Calculations on the reaction RuO(CH2CHCHCH2)* → Ru(CH2CHCHCH2)* + O* on Ru(0001) with rev-vdW-DF2 (remark: this method missed its lab check) yield an energy barrier for the surface reaction from the adsorbed initial state of 0.28 eV.

With optB88-vdW//rev-vdW-DF2, we obtain for the reaction CHC* → CH* + C* on Mo(110) (remark: the same calculation in rev-vdW-DF2 missed its lab check) an energy barrier for the surface reaction from the adsorbed initial state of 1.31 eV.

Calculations on CH3NCH2* dissociation to CH3NCH* + H* at the (111) surface of rhodium with optB88-vdW//rev-vdW-DF2 (remark: the same calculation in rev-vdW-DF2 missed its lab check) yield an energy barrier for the surface reaction from the adsorbed initial state of 0.51 eV and an E_TS relative to the gas-phase reactant of -1.22 eV.

With rev-vdW-DF2, we obtain for the reaction Ir(CH2CHCHCH2)(Cp)* → Ir(CH2CHCHCH2)* + (Cp)* on Ir(111) (remark: this method missed its lab check; the saddle is mainly another motion than the bond's breaking) an energy barrier for the surface reaction from the adsorbed initial state of 0.68 eV and an E_TS relative to the gas-phase reactant of -0.33 eV.